Simulation summary

Calculations on KNaMg2Bi2 in P4mm with DFT (PBEsol) yield a C33 of 30.63 GPa, a C44 of 8.54 GPa, a Poisson's ratio (Voigt–Reuss–Hill average) of 0.270, a longitudinal sound velocity vl (polycrystalline) of 2.861 km s⁻¹, a transverse sound velocity vt of the polycrystalline aggregate of 1.606 km s⁻¹ and a Debye temperature derived from elastic moduli of 169.4 K.